First-principles data

Compound  Case  Theory  Remark  Lattice thermal conductivity at 200 K [W/(m K)]  Lattice thermal conductivity at 400 K [W/(m K)]  Lattice thermal conductivity at 600 K [W/(m K)]
gallium nitride  Ni replacing Ga (Ni(Ga)), charge state 0, 3 unpaired spins, defect concentration 1e20 cm⁻³, isotropic average  HSE06 (partly with r2SCAN force constants) + T-matrix and Boltzmann transport  the same calculation in r2SCAN missed its lab check; leaves out scattering by the defect's spin or reorientation  368  160  101